1. Ta2WMoN4 [P2/m], point defect Bi(Ta) (site 2 of 2), on 1 of 8 sublattice sites: PBEsol DOS near EF (about ±0.4 eV) 0.396 states/eV per atom